r2SCAN run on Σ51 (117)[1-10] symmetric tilt grain boundary in diamond-cubic Si (remark: from thin grains and few k-points, so it can be tenths of an eV off; may depend on the cell's size) finished: highest occupied level relative to the bulk valence band maximum = -0.21 eV, lowest unoccupied level relative to the bulk CBM = 0.05 eV